First-principles data

When Be₄HgSTe₄ (space group R3m) is calculated with DFT (r2SCAN), the hole effective mass (harmonic mean over directions) is 0.363 m_e. We ran DFT-LDA on Ga2Al2P3Sb (space group Cmm2) and found that its hole effective mass (harmonic mean over directions) is 0.209 m_e, its Voigt–Reuss–Hill shear modulus is 45.91 GPa, its VRH-averaged elastic modulus E is 115.2 GPa, its highest zone-center phonon frequency of the computed cell is 417.9 cm⁻¹, its Poisson's ratio (Hill) is 0.255 and its empirically estimated Vickers hardness is 6.933 GPa. We ran DFT (PBEsol) on In2SeS (space group Pmn21) (remark: doubtful: it relaxed to a cell whose proportions differ from the given one's by over 8%) and found that its hole effective mass (harmonic mean over directions) is 0.287 m_e, its Voigt–Reuss–Hill shear modulus is 19.90 GPa, its VRH-averaged elastic modulus E is 49.64 GPa, its Poisson's ratio (Hill) is 0.247 and its longitudinal sound velocity v_l (polycrystalline) is 3.198 km s⁻¹. When C₄HgN₄SSe₃Zn (space group P1) is calculated with DFT (PBEsol) (remark: doubtful), the hole effective mass (harmonic mean over directions) is 3.033 m_e.